Simulation summary

We ran LDA on Co4GeSi in P-6m2 (at 6 GPa) and found that its volume is 10.3 Å³ per atom.

We ran PBEsol on Sc₂AlN₃ in P3m1 (in the Ga₂AlN₃ lattice) and found that its computed smallest direct gap is 2.416 eV.

We ran PBEsol on Rb₄HCl₃ in Imma and found that its formation energy is -1.53 eV per atom.

We ran PBEsol on LaLuGa₂O₆ in P4/mmm and found that its volume is 11.3 Å³ per atom.